DFT results

At the r²SCAN level, orthorhombic MoPd₆Pt in Amm2 shows a ΔH_f of -0.06 eV/atom. At the r2SCAN+rVV10 level, monoclinic MnSbS₂Br in C2/m shows a valence-band density-of-states effective mass of 2.0 m_0, an effective valence band density of states (300 K) of 6.8e+19 cm^-3 and a spacing between the uppermost valence band and the next one of like spin of 0.15 eV. According to r²SCAN, 6H-perovskite Ba₃MgSb₂O₉ has a 5p-projected electron count per Ba site in the occupied bands of 5.9, a centre of gravity of the occupied Ba 5p states with respect to the top of the valence band of -10.50 eV, a 5s-projected electron count per Sb site in the occupied bands of 0.7, a centre of gravity of the occupied Sb 5s states with respect to the top of the valence band of -7.48 eV, a 5p-projected electron count per Sb site in the occupied bands of 1.1 and a centre of gravity of the occupied Sb 5p states with respect to the top of the valence band of -4.11 eV. At the r2SCAN+U level, triclinic LaTi₁₁O₂₀ in P1̄ shows a band gap pressure coefficient of -14.1 meV/GPa, a calculated ∂E_g/∂(ln V) of 2.13 eV, a logarithmic derivative of the magnetic moment with respect to volume of 0.49 and a bulk modulus under hydrostatic loading of 151 GPa. According to r2SCAN+U shifted to the HSE06 gap, orthorhombic ErMn₂O₅ in Pbam (remark: 4f levels left out) has a direct absorption onset at α = 1 μm⁻¹ of 3.40 eV, a calculated blueshift of the absorption onset from the bandgap of 0.34 eV, a direct absorption onset at α = 10 μm⁻¹ of 3.72 eV, a direct-transition absorption coefficient α(589 nm) of 0.00 per μm and a η_max of an ideal 0.5 μm thick solar cell (direct transitions only) of 2.1 %. At the r2SCAN+rVV10 level, monoclinic Y₄GeTe₂S in P2/m shows an Y 4d contribution to N(E_F) in states per eV per Y atom of 0.57, a Ge 4s contribution to N(E_F) in states per eV per Ge atom of 0.004, a Ge 4p contribution to N(E_F) in states per eV per Ge atom of 0.10, a Te 5s contribution to N(E_F) in states per eV per Te atom of 0.004, a Te 5p contribution to N(E_F) in states per eV per Te atom of 0.080 and a S 3p contribution to N(E_F) in states per eV per S atom of 0.044. At the r²SCAN level, cubic Cu₃Sn₄O₁₂ in Im3̄ shows a calculated full band gap of the gapped spin channel of 1.66 eV. According to r²SCAN, Y4MnIn in C2/m has a DOS(E_F) of 0.72 per eV per atom.